At the HSE06 on r2SCAN geometries level, an O atom (bonded to 1 Ga and 3 Zn; 3.24 Å from the defect) at an O vacancy (charge +2; the missing O was bonded to 2 Ga and 1 Zn; nearest metals Ga at 1.9 Å, Zn at 1.9 Å, Ga at 2.0 Å, Zn at 3.2 Å and Zn at 3.3 Å) in InGaZnO4 (amorphous, quench rate = 3 K/ps) (remark: such values missed their lab check; a learned potential made the glass) shows a ¹⁷O quadrupole coupling constant (C_Q) of -3.70 MHz.